DFT results

1. freestanding (101)-oriented ZrO₂ thin film 6 cation layers thick, cut from the ferroelectric orthorhombic Pca2_1 phase, polar axis along c, clean surfaces: r2SCAN+rVV10 (remark: not checked against measurements) energy of the crystal that it was cut from relative to the bulk monoclinic (P21/c) phase 34.8 meV per cation
2. a free-standing (111) film of 5 cation layers cut from polar orthorhombic (Pca21) HfO2, polar axis c, with 2 × (O replaced by NH) on each face per 45 Å² cell: PBEsol on r2SCAN+rVV10 geometries (remark: not checked against measurements) energy of the crystal that it was cut from relative to the bulk monoclinic (P21/c) phase 60.0 meV per cation
3. freestanding (011)-oriented Hf₀.₅Zr₀.₅O₂ thin film 8 cation layers thick, cut from the ferroelectric orthorhombic Pca2_1 phase, alternating hafnium and zirconium planes, polar c axis, oxygen replaced with chlorine in a 1:2 ratio, 1 O replaced for every 37 Å² of each face, faces designated by the polarization as cut: PBEsol on r2SCAN+rVV10 geometries (remark: not checked against measurements) energy of the crystal that it was cut from relative to the bulk monoclinic (P21/c) phase 55.2 meV per cation